Q: What does r²SCAN give for NiLaSi (I41md, no. 109) (biaxially strained by -4.5% in the (001) plane)?
A: The density of states within about 0.2 eV of the Fermi level is 0.730 states/eV per atom, the energy relative to the unstrained cell is 40.43 meV/atom and the mean in-plane stress, positive in tension is -6.597 GPa.